First-principles data

## Mg3Cs4GeI12 in R-3m
the study of doping limits (r2SCAN+rVV10, against HSE06's band edges) results
n-type doping limit below the conduction-band bottom: 1.44 eV

## Ga23Ge2As12P11 in P3m1
HSE06 results
energy of formation: -0.42 eV per atom

## WHgSe2 in P63/mmc
r2SCAN+rVV10 results
energy of formation: -0.43 eV per atom

## Mn8Ca7Si17O48 in P1, (110) slab
r2SCAN+U results
surface energy: 0.79 J/m²